Calculated properties

compound	space group	theory	result
GeHf4P	#124	r2SCAN	nearest neighbours (Ge–Ge) 2.65 Å; nearest neighbours (P–P) 2.65 Å; nearest neighbours (Hf–P) 2.73 Å
HfLiS4Sn	#74	r2SCAN	nearest neighbours (Li–S) 2.45 Å; nearest neighbours (Hf–S) 2.53 Å; nearest neighbours (Sn–S) 2.67 Å
Y4Pt3Ag	R-3m	r2SCAN	nearest neighbours (Y–Pt) 2.97 Å; nearest neighbours (Y–Ag) 3.07 Å
AcNpO8Pa2	#119	r2SCAN	nearest neighbours (Pa–O) 2.32 Å; nearest neighbours (Np–O) 2.44 Å; nearest neighbours (Ac–O) 2.52 Å
Au4In3	#139	r2SCAN	nearest neighbours (Au–In) 2.68 Å
Br6LiRbZr	#163	r2SCAN+rVV10	nearest neighbours (Zr–Br) 2.63 Å; nearest neighbours (Li–Br) 2.71 Å; nearest neighbours (Rb–Br) 3.37 Å
C9H12N2O5	#4	r2SCAN+rVV10	nearest neighbours (H–O) 0.97 Å; nearest neighbours (H–N) 1.02 Å; nearest neighbours (C–H) 1.09 Å; nearest neighbours (C–O) 1.22 Å; nearest neighbours (C–C) 1.50 Å
Ba6Sr3Zn	#11	r2SCAN	nearest neighbours (Sr–Zn) 3.42 Å; nearest neighbours (Ba–Zn) 3.51 Å; nearest neighbours (Ba–Sr) 4.01 Å; nearest neighbours (Ba–Ba) 4.15 Å
V5W7	#12	r2SCAN	nearest neighbours (V–V) 2.63 Å; nearest neighbours (V–W) 2.65 Å
AuLa5Zn2	#140	r2SCAN	nearest neighbours (Zn–Zn) 2.50 Å; nearest neighbours (La–Zn) 3.07 Å; nearest neighbours (La–Au) 3.25 Å
BiIn4Sn	#51	r2SCAN	nearest neighbours (In–Sn) 3.03 Å; nearest neighbours (In–In) 3.04 Å; nearest neighbours (In–Bi) 3.05 Å
Ba2S8Zr3	#12	r2SCAN+rVV10	nearest neighbours (Zr–S) 2.50 Å; nearest neighbours (Ba–S) 3.06 Å
Cu4F8Na	#12	r2SCAN+U	nearest neighbours (Cu–F) 1.96 Å; nearest neighbours (Na–F) 2.34 Å
Ga2Pt4Y3	#12	r2SCAN	nearest neighbours (Pt–Ga) 2.51 Å; nearest neighbours (Y–Pt) 2.91 Å
CsCl-type CsBr	Pm-3m	r2SCAN+rVV10	nearest neighbours (Cs–Br) 3.69 Å
Cs2AgYF6	Fm-3m	r2SCAN	nearest neighbours (Y–F) 2.17 Å; nearest neighbours (Ag–F) 2.44 Å; nearest neighbours (Cs–F) 3.26 Å
ordered MnIn0.5Ga0.5O3	#146	r2SCAN+U	nearest neighbours (Mn–O) 1.92 Å; nearest neighbours (Ga–O) 1.95 Å; nearest neighbours (In–O) 2.10 Å
ordered Hf0.5Zr4.5Zn	#123	r2SCAN	nearest neighbours (Zr–Zr) 3.05 Å; nearest neighbours (Zr–Zn) 3.06 Å; nearest neighbours (Hf–Zr) 3.12 Å
Au7Ca2Cu	#115	r2SCAN	nearest neighbours (Au–Au) 2.68 Å; nearest neighbours (Cu–Au) 2.74 Å; nearest neighbours (Ca–Au) 3.08 Å
knebelite (FeMnO4Si)	-	r2SCAN+U	nearest neighbours (Si–O) 1.62 Å; nearest neighbours (Fe–O) 2.08 Å; nearest neighbours (Mn–O) 2.16 Å
Rh3Sc4	#166	r2SCAN	nearest neighbours (Sc–Rh) 2.73 Å
Cu2Hf3Zn9	#71	r2SCAN	nearest neighbours (Zn–Zn) 2.42 Å; nearest neighbours (Cu–Zn) 2.48 Å; nearest neighbours (Hf–Cu) 2.81 Å; nearest neighbours (Hf–Zn) 2.91 Å
AlS6Ti3	#2	r2SCAN	nearest neighbours (Ti–S) 2.39 Å; nearest neighbours (Al–S) 2.40 Å
Fr5AuO2Te	P4/mmm	r2SCAN+rVV10	nearest neighbours (Au–O) 2.00 Å; nearest neighbours (Fr–O) 2.92 Å; nearest neighbours (Fr–Te) 4.04 Å
C2H4N2O4	#2	r2SCAN+rVV10	nearest neighbours (H–N) 1.02 Å; nearest neighbours (C–H) 1.08 Å; nearest neighbours (C–O) 1.21 Å; nearest neighbours (O–N) 1.21 Å
AgHf4S8	#216	r2SCAN	nearest neighbours (Ag–S) 2.46 Å; nearest neighbours (Hf–S) 2.54 Å
GeLiNaSe3	#63	r2SCAN+rVV10	nearest neighbours (Ge–Se) 2.29 Å; nearest neighbours (Li–Se) 2.75 Å; nearest neighbours (Na–Se) 3.06 Å
YNi5P2	Immm	r2SCAN	nearest neighbours (Ni–P) 2.15 Å; nearest neighbours (Y–P) 2.87 Å
AsNbO4	#52	r2SCAN	nearest neighbours (As–O) 1.81 Å; nearest neighbours (Nb–O) 1.84 Å
CoFe3Zr2	#166	r2SCAN	nearest neighbours (Fe–Co) 2.50 Å; nearest neighbours (Zr–Fe) 2.92 Å
Ni9Ge2As	P4/mmm	r2SCAN	nearest neighbours (Ni–Ge) 2.49 Å; nearest neighbours (Ni–As) 2.50 Å; nearest neighbours (Ni–Ni) 2.50 Å
Cs3PuO4(OH)2·3H2O	#15	r2SCAN	nearest neighbours (O–H) 0.97 Å; nearest neighbours (Pu–O) 1.86 Å; nearest neighbours (Cs–O) 3.07 Å